{"compound": "F at the Σ3(111)[1-10] symmetric tilt CTB of fcc Ir", "system": "1.3 solute atoms per nm²", "method": "r2SCAN", "remark": "this method missed its lab check", "segregation energy at the most stable site, relative to the most stable site in bulk Ir (negative = bound) [eV]": -0.30}